Simulation summary

1. Sc2O3(110) (bixbyite structure) covered by Fe(110): r²SCAN+rVV10 equilibrium interface separation deq 1.78 Å
2. orthorhombic Ba2ZnSb2(010)/rhombohedral RbTbSe2(0001): r²SCAN+rVV10 with HSE06 band edges (remark: 4f levels left out) band offset VBM(film) − VBM(substrate) -0.372 eV, band offset CBM(film) − CBM(substrate) -2.30 eV
3. junction between Al0.1875Ga0.8125N and GaN, strained to Al0.5Ga0.5N (0001): HSE06 + spin-orbit coupling band offset CBM(second layer) − CBM(first layer) -0.205 eV, theoretical band gap Eg of the first layer 3.65 eV, theoretical band gap Eg of the second layer 3.29 eV
4. tetragonal BAsO4(100) with a cubic KCl(100) overlayer: r²SCAN+rVV10 work of separation 0.168 J m-2, minimum distance across the interface d_min 2.77 Å, interface dipole barrier -0.129 eV
5. In2Se3-oct on PtO2: HSE06 with r²SCAN's spin-orbit shift theoretical band gap Eg of the bottom layer 3.43 eV, theoretical band gap Eg of the top layer 1.50 eV
6. rhombohedral Bi2Se3(0001) with a hexagonal NbN(10-10) overlayer: r²SCAN+rVV10 (remark: this method failed a lab check: work of separation) work of separation 0.332 J m-2
7. tetragonal Mg2NF(001) with a tetragonal Cu2CdGeTe4(001) overlayer: r²SCAN+rVV10 work of separation 0.906 J m-2, minimum distance across the interface d_min 1.96 Å, interface dipole barrier 1.15 eV
8. cubic SrTiO3(100) with a cubic Si(100) overlayer: r²SCAN+rVV10 work of separation 2.19 J m-2, minimum distance across the interface d_min 1.77 Å, interface dipole barrier 1.00 eV
9. tetragonal MgF2(110)/cubic Ge(100), lattice match 2: r²SCAN+rVV10 with HSE06 band edges band offset VBM(film) − VBM(substrate) -6.56 eV, band offset CBM(film) − CBM(substrate) 2.41 eV
10. trigonal ZrSe2(0001) with a hexagonal LiNbO2(0001) overlayer: r²SCAN+rVV10 work of separation 0.851 J m-2, minimum distance across the interface d_min 2.46 Å, interface dipole barrier -3.81 eV
11. LiNbO3(11−20) (lithium niobate structure) covered by Bi(0001): r²SCAN+rVV10 with HSE06 band edges φBn 1.13 eV
12. cubic Pb(110)/rhombohedral CaPtF6(11-20) contact, lattice match 2: r²SCAN+rVV10 with HSE06 band edges (remark: this method failed a lab check: a barrier's change between two metals on one substrate) φBn 1.72 eV, φBp 2.93 eV